Computed values

| Formula | Symmetry | Case | Theory | Calculated band gap [eV] |
|---|---|---|---|---|
| ZrTiN2 | P-3m1 | (10-10) surface, 6.3 Å film | hybrid DFT (HSE06) | 0.0 |
| Au2Ag3Pd5Mg2 | Cm | - | DFT-PBEsol | 0.0 |